Compound & Space group & Functional & Result \\
\hline
Li3Mn2(HP2O7)(P2O7) & P1 & r2SCAN+U shifted to the HSE06 gap & refractive index at 38° from [001] at a wavelength of 589 nm 1.60; RI at 589 nm (vibration direction 41° from a) 1.60; refractive index n at 59° from [010] (λ = 589 nm) 1.63 \\
FeP$_4$O$_{12}$ & C2/c, no. 15 & HSE06 hybrid DFT & theoretical energy gap 0.34 eV \\
C$_{10}$H$_{23}$N$_2$O$_2$PS$_2$ & P-1, no. 2 & HSE06 hybrid DFT & theoretical minimum direct energy gap 4.81 eV; theoretical E$_g$ (with SOC) 4.81 eV \\
Ta$_2$V$_3$C$_4$ & C2/m, no. 12 & r2SCAN meta-GGA & single-crystal elastic constant C11 481 GPa; single-crystal elastic constant C12 150 GPa; single-crystal elastic constant C13 170 GPa; single-crystal elastic constant C22 488 GPa; single-crystal elastic constant C23 121 GPa; single-crystal elastic constant C33 547 GPa \\